Calculated properties

r²SCAN+U predicts that Al2RuO6 (No. 136) has a ρ_calc of 4.89 g/cm3, an energy relative to competing phases of 74 meV/atom and a density of states at the Fermi level of 0.24 per eV per atom.
r2SCAN meta-GGA predicts that the (30-2) surface of Fe5Co2Al7 (P2/m) has a WF of 4.7 eV.
r²SCAN+rVV10 gives MgCO3·5H2O (No. 1) a modulus of rigidity (G) of 16 GPa and a Young's modulus E of 41 GPa.
r²SCAN+rVV10 predicts that Ta2VBi (No. 6) has a theoretical E_g of 0.0 eV.